Calculated properties

Compound & Space group & Theory & IS (121Sb) [mm/s] \\
\hline
trigonal Br$_6$SbY & No. 149 & r2SCAN+rVV10, calibrated & -9.74 \\